Computed values

Task: estimate the GGA-PBEsol result for O8V3Zr (#12) (uniaxial strain ∥ [010]: -2%).
Answer: lattice constant a 9.209 Å, lattice constant b 5.797 Å, lattice constant c 4.652 Å, density 4.975 g/cm³, mean distance to the nearest neighbour 1.915 Å and shortest distance from Zr to its first shell of neighbours 2.062 Å